| Crystal | Space group | System | Theory | Remark | Energy of substitution [eV] |
|---|---|---|---|---|---|
| CsRb3H4 | Pm-3m | K substituting for Cs, 1 in 4 | PBE+D3(BJ) | doubtful: it includes the strain energy of another functional's geometry | 0.01 |